First-principles data

an O vacancy holding two H in amorphous In-Ga-Zn oxide (In:Ga:Zn = 2:1:3), 7 sampled sites that can trap electrons, Fermi level at the conduction band minimum / HISS (remark: a learned potential made the glass; not checked against measurements) / fraction of sites for which q = +2 is the stable charge state 100 %
amorphous gallium-zinc oxide (5:1 Ga:Zn), O atom (bonded to 3 Ga at 1.82 to 2.04 Å), defect-free, quenched sample 2 / r2SCAN meta-GGA (remark: such values missed their lab check; a learned potential made the glass) / ¹⁷O quadrupole coupling C_Q (eQV_zz/h) 3.65 MHz / EFG asymmetry parameter η 0.64
substitutionally doped TiO<sub>2</sub> (α-PbO<sub>2</sub> prototype, 8 formula units) with Nd occupying 1 of the Ti sites and F occupying 1 of the O sites, lowest arrangement found, stress-free / DFT (PBEsol) (remark: the same calculation in r2SCAN+rVV10 missed its lab check; the rutile cell is partly reconstructed; the α-PbO2-type cell is partly reconstructed; these methods wrongly put other TiO2 phases below rutile; the α-PbO2-type cell's phonons weren't tested) / ΔE vs. rutile -24.1 meV per formula unit
wurtzite AlN (P63mc), interstitial Ru / HSE06 hybrid DFT (remark: a lower state may be missing; less sure for a partly filled d or f shell; the host's gap may be too narrow; this method missed its lab check) / charge-state transition level (0/−) referenced to the VBM 4.23 eV / charge-state transition level (0/−) under the CBM 1.37 eV
bare CoSi2(111), ending in a Si-Co-Si trilayer, surface Co atom (bonded to 7 Si, and to Ge of the adsorbate; 0.5 Å below the adsorbate-free surface's top heavy atom) beside reacted GeH4 (split into GeH2 (on Co and Si) and 2 × H (on Si)), coverage 0.91 per nm² / PBEsol ΔSCF on r²SCAN+rVV10 geometries (remark: its lab check passed, but had no case like this; its calibration, in a metal, may not carry over; other products may be lower) / Fermi-referenced Co 2p3/2 XPS binding energy calibrated to a single measured peak 778.67 eV
Ir (Fm-3m), jump of one solute Ge atom into a neighboring Ir vacancy, 2.72 Å jump with fractional vector 0, 0.5, 0.5 / PBEsol + a wind-force scattering model (remark: the same calculation in r2SCAN missed its lab check; its sign is often wrong in transition metals) / K (= Z*<sub>w</sub>·ρ, j ∥ jump direction, negative along the electron flow) 41 μΩ·cm
the reaction cyclo[CH(SiH)CHCHCHCH]* → cyclo[CH(Si)CHCHCHCH]* + H* on Co/Si-terminated CoSi(100) / harmonic transition-state theory on optB88-vdW//rev-vdW-DF2 (remark: the same calculation in rev-vdW-DF2 missed its lab check on barriers) / log10 of the forward rate constant in s⁻¹ at 200 °C 10.4 / log10 of the forward rate constant in s⁻¹ at 300 °C 10.9 / log10 of the forward rate constant in s⁻¹ at 400 °C 11.3
SrTiO<sub>3</sub>-based perovskite alloy with 4 La on the Sr sublattice and 4 Al on the Ti sublattice per 8 formula units, one quasi-random cell, stress-free, space group Cc, pseudocubic axes a ≤ b ≤ c / DFT (PBEsol) (remark: not checked against measurements) / cell parameter a 3.820 angstrom / b-axis lattice constant 3.843 angstrom / c 3.843 angstrom / volume per formula unit 56.43 Å³ / average cation–anion–cation bond angle between linked octahedra 168.2 degrees / maximum deviation of the cell angles from 90° 0.2 degrees